Simulation summary

formula  case  theory  result
first transition state in the aqueous cleavage of the Ge-H bond of GeH(GeH3)(OH)-H (a cluster model of germanium) by F⁻  3 further explicit waters, etchant at 1 mol/L, associative path; at this point: Ge-F forms  B3LYP-D4/C-PCM  internuclear distance of the scissile Ge–H bond to the leaving group 1.577 Å; imaginary frequency magnitude 37 1/cm; internuclear distance of the nascent Ge–F bond 2.508 Å; ∠(forming bond, bond to LG) 178 °
first transition state in the aqueous cleavage of the Ge-H bond of Ge(GeH3)2F-H (a cluster model of germanium) by HF  3 further explicit waters, etchant at 1 mol/L, associative path; at this point: Ge-F forms and 2 H transfers  B3LYP-D4/C-PCM  internuclear distance of the scissile Ge–H bond to the leaving group 1.540 Å; imaginary frequency magnitude 409 1/cm; internuclear distance of the nascent Ge–F bond 2.325 Å; ∠(forming bond, bond to LG) 82 °
gaseous GeHF2  name: difluorogermyl radical  ωB97X-D3(BJ)  Ge–H distance 1.558 Å; r(Ge-F) (center to ligand) 1.736 Å; θ(F–Ge–F) 104 °; angle F-Ge-H 107 °
gaseous GeHEt  name: ethylhydridogermanium  ωB97X-D3(BJ)  r(Ge-H) (center to ligand) 1.593 Å; r(Ge-C) (center to ligand) 1.985 Å; angle C-Ge-H 94 °
transition state in the aqueous cleavage of the Ge-H bond of GeH(GeH3)2-H (a cluster model of germanium) by water  no further explicit waters, etchant at 1 mol/L, direct path with no adduct; at this point: Ge-O forms, Ge-H breaks and H transfer  B3LYP-D4/C-PCM  internuclear distance of the scissile Ge–H bond to the leaving group 2.172 Å; imaginary frequency magnitude 792 1/cm; internuclear distance of the nascent Ge–O bond 2.060 Å; ∠(forming bond, bond to LG) 62 °
gaseous GeHBr2  name: dibromogermyl radical  ωB97X-D3(BJ)  Ge–H distance 1.547 Å; r(Ge-Br) (center to ligand) 2.293 Å; θ(Br–Ge–Br) 109 °; smallest Br–Ge–H bond angle 107 °; largest Br–Ge–H bond angle 108 °
gaseous GeH2Ph  name: dihydrido(phenyl)germanium  ωB97X-D3(BJ)  r(Ge-H) (center to ligand) 1.543 Å; r(Ge-C) (center to ligand) 1.932 Å; angle C-Ge-H 111 °; θ(H–Ge–H) 111 °
second transition state in the aqueous cleavage of the Ge-H bond of GeH(GeH3)F-H (a cluster model of germanium) by F⁻  3 further explicit waters, etchant at 1 mol/L, associative path; at this point: Ge-H breaks and H transfer  B3LYP-D4/C-PCM  internuclear distance of the scissile Ge–H bond to the leaving group 2.123 Å; imaginary frequency magnitude 478 1/cm